α-cristobalite SiO2(101) surface with 4.9 single silanol groups/nm², reaction O-TiBr3* + H2O → O-TiBr2(OH)* + HBr (co-reactant's ligand exchange; following O-H* + TiBr4 → O-TiBr3* + HBr; the grafted Ti is bonded to one O of the surface), in-plane supercell area of 1.63 nm²; transition-state theory on HSE06-D3(BJ)//r2SCAN+rVV10 (remark: r2SCAN+rVV10 missed its lab check on barriers; the products lie above the transition state); log10 of the rate constant (s⁻¹) for reaction from the adsorbed state at 400 °C 6.1
Si(100)-2×1 fully terminated by H–Si–Si–H dimers, reaction Si-H* + GeBr4 → Si-GeBr3* + HBr (ligand exchange on a hydrogen-ended surface), in-plane supercell area of 1.18 nm²; transition-state theory on r2SCAN+rVV10 (remark: not checked against measurements); log10 of the rate constant (s⁻¹) for reaction from the adsorbed state at 300 °C 0.2; log10 of the rate constant (s⁻¹) for reaction from the adsorbed state at 400 °C 2.1
otherwise H-passivated Ge(110) surface, reaction Ga(CH3)2* + H* → GaCH3* + CH4(g) (elimination from an adsorbed fragment; the group's CH3 leaves with the other site's H) at two bonded surface atoms (Ge-Ga(CH3)2 and Ge-H), A = 1.36 nm² per surface cell; transition-state theory on ωB97M-V//r2SCAN+rVV10 (remark: not checked against measurements); base-10 logarithm of the barrier-crossing rate constant in s⁻¹ at 300 °C -5.5; base-10 logarithm of the barrier-crossing rate constant in s⁻¹ at 400 °C -2.8; base-10 logarithm of the barrier-crossing rate constant in s⁻¹ at 500 °C -0.7
β-Si3N4(0001) with F and NH coverages of 6.0 and 6.0 nm⁻², etch step (*N)2(*NH)SiF + HF(g) + H2O(g) → (*N)(*NH)SiF2 + *NH + H2O(g) (HF breaking the Si-N back bond (to *N), with H2O as the proton's relay), simulation cell of 1.50 nm²; transition-state theory on HSE06-D3(BJ)//r2SCAN+rVV10 with a CCSD(T) cluster correction (remark: r2SCAN+rVV10 missed its lab check on barriers); log10 of the rate constant in s⁻¹ for reaction from the adsorbed state at 25 °C -13.3; log10 of the rate constant in s⁻¹ for reaction from the adsorbed state at 250 °C -3.2; log10 of the rate constant in s⁻¹ for reaction from the adsorbed state at 600 °C 2.1
hydroxylated α-Al2O3(0001), with 15.3 bridging OH per nm², reaction O-H* + O-Sn(OH)3* → (O)2Sn(OH)2* + H2O (condensation; following O-H* + SnCl4 → O-SnCl3* + HCl and then O-SnCl3* + H2O → O-SnCl2(OH)* + HCl and then O-SnCl2(OH)* + H2O → O-SnCl(OH)2* + HCl and then O-SnCl(OH)2* + H2O → O-Sn(OH)3* + HCl; the grafted Sn is bonded to one O and two OH of the surface), in-plane supercell area of 1.37 nm²; transition-state theory on rev-vdW-DF2//r2SCAN+rVV10 (remark: not checked against measurements; a higher saddle may lie on the way; the products lie above the transition state); common logarithm of the barrier-crossing rate coefficient in s⁻¹ at 100 °C 6.1; common logarithm of the barrier-crossing rate coefficient in s⁻¹ at 200 °C 7.4; common logarithm of the barrier-crossing rate coefficient in s⁻¹ at 300 °C 8.2; common logarithm of the barrier-crossing rate coefficient in s⁻¹ at 400 °C 8.8
otherwise H-covered Si(001)-2×1, with its top layer of Ge, reaction Ga(C2H5)2* → GaH(C2H5)* + C2H4(g) (β-hydride elimination; the group's β H atom goes to the Ga atom that bore the alkyl) at the two atoms of one dimer (Ge-Ga(C2H5)2 and Ge-H), in-plane supercell area of 2.36 nm²; transition-state theory on rev-vdW-DF2//r2SCAN+rVV10 (remark: not checked against measurements; the products lie above the transition state); common logarithm of the barrier-crossing rate coefficient in s⁻¹ at 400 °C 3.5; common logarithm of the barrier-crossing rate coefficient in s⁻¹ at 600 °C 5.5; common logarithm of the barrier-crossing rate coefficient in s⁻¹ at 800 °C 6.8; common logarithm of the barrier-crossing rate coefficient in s⁻¹ at 1000 °C 7.7
bare GaAs(110), reaction H2O → OH* + H* (dissociative adsorption), 1.35 nm² cell; transition-state theory on HSE06-D3(BJ)//r2SCAN+rVV10 (remark: r2SCAN+rVV10 missed its lab check on barriers); log10 of the rate constant in s⁻¹ from the adsorbed state at 400 °C 2.1